DD-PBE0 + transition-state theory with r²SCAN prefactors predicts that V_O in a-InGaZnO$_4$ (cooling rate 270 K/ps) (S2 (168-atom structural model)) (remark: a learned potential made the glass; not checked against measurements; corrected for the glass's own relaxation) has a diffusion activation energy of the defect (charge state +2, 100–400 °C) of 1.75 eV and a log₁₀(D₀ / cm² s⁻¹) for charge state +2, 100–400 °C of 1.7.